Compound	Space group	Theory	Result
CNb₂S MAX phase	-	r2SCAN	electric field gradient Vzz at Nb 1.88 ×10²¹ V/m²; electric field gradient asymmetry η at the niobium nucleus 0.00; absolute value of the nuclear quadrupole coupling constant of niobium 14.5 MHz; highest Nb NQR frequency 2.42 MHz; electric field gradient Vzz at C 0.55 ×10²¹ V/m²; electric field gradient asymmetry η at the carbon nucleus 0.00
AlGa₂MgSr	No. 119	r2SCAN	electric field gradient Vzz at Sr 2.50 ×10²¹ V/m²; electric field gradient asymmetry η at the strontium nucleus 0.00; absolute value of the nuclear quadrupole coupling constant of strontium 18.4 MHz; highest Sr NQR frequency 3.07 MHz; electric field gradient Vzz at Mg -1.07 ×10²¹ V/m²; electric field gradient asymmetry η at the magnesium nucleus 0.00
SbTe₄Y₅	No. 139	r2SCAN+rVV10	electric field gradient Vzz at Sb -3.72 ×10²¹ V/m²; electric field gradient asymmetry η at the antimony nucleus 0.00; absolute value of the nuclear quadrupole coupling constant of antimony 48.8 MHz; highest Sb NQR frequency 14.6 MHz
Ag₂SbY₅	No. 140	r2SCAN	electric field gradient Vzz at Ag 3.94 ×10²¹ V/m²; electric field gradient asymmetry η at the silver nucleus 0.33; electric field gradient Vzz at Sb -3.81 ×10²¹ V/m²; electric field gradient asymmetry η at the antimony nucleus 0.00; absolute value of the nuclear quadrupole coupling constant of antimony 50.0 MHz; highest Sb NQR frequency 15.0 MHz
B₂O₆ScY	No. 148	r2SCAN	electric field gradient Vzz at B 2.75 ×10²¹ V/m²; electric field gradient asymmetry η at the boron nucleus 0.00; absolute value of the nuclear quadrupole coupling constant of boron 2.69 MHz; highest B NQR frequency 1.35 MHz; electric field gradient Vzz at O -5.56 ×10²¹ V/m²; electric field gradient asymmetry η at the oxygen nucleus 0.92
Cl₆TlV	No. 148	r2SCAN+rVV10	electric field gradient Vzz at Cl 10.6 ×10²¹ V/m²; electric field gradient asymmetry η at the chlorine nucleus 0.18; absolute value of the nuclear quadrupole coupling constant of chlorine 21.0 MHz; highest Cl NQR frequency 10.6 MHz
ClF₆Pu₂	No. 71	r2SCAN+U	electric field gradient Vzz at Cl 6.71 ×10²¹ V/m²; electric field gradient asymmetry η at the chlorine nucleus 0.83; absolute value of the nuclear quadrupole coupling constant of chlorine 13.3 MHz; highest Cl NQR frequency 7.36 MHz
FeIr₂Zr₃	No. 65	r2SCAN	electric field gradient Vzz at Fe 0.83 ×10²¹ V/m²; electric field gradient asymmetry η at the iron nucleus 0.04